Simulation summary

intermetallic ScAgZn6 in P4/mmm | DFT-HSE06 | calculated band gap 0.00 eV
Ba2ZnSeO6 in Fm-3m, +2.4% strain along [001], no Poisson relaxation | BEEF-vdW | energy relative to the unstrained cell 2.338 meV/atom | uniaxial stress, positive in tension 2.595 GPa
strontium manganese tungsten oxide Sr2MnWO6 in P21/c | DFT-r2SCAN (remark: not the ground state) | energy of formation -2.79 eV/atom
tellurium(IV) iodide in I41/amd, +2.4% biaxial strain in (001), no Poisson relaxation | DFT (LDA) | mean electron mass 1.41 m_e
ordered Mg0.25Zn0.75S0.75Te0.25 in P3m1 | DFT-PBEsol | hole mass (harmonic mean over directions) 0.290 m_e
intermetallic MgPd4Ag4 in I4/mmm, +1.5% isotropic strain within the (110) plane | EAM (force field) | energy relative to the unstrained cell 1.909 meV/atom | mean in-plane stress, positive in tension 1.166 GPa
ordered In0.6Ga0.4P0.8As0.2 in I-4m2, under 6 GPa | DFT-PBEsol | calculated smallest direct gap 0.929 eV
SrCd5P4 in P-3m1 | LDA (VWN) | calculated band gap 0.00 eV
Y3PS2 in C2/m, C2/m-ordered | MS2 | density of states within about 0.4 eV of the Fermi level 0.354 states/eV per atom
BaCdIrZn6 in P3m1 | DFT-r2SCAN | volume 18.7 Å³/atom
ordered In0.5Al0.5WO4 in P-3m1 | WC | calculated band gap 4.36 eV
strontium thioaluminate in I422 | DFT-HSE06 | calculated smallest direct gap 5.033 eV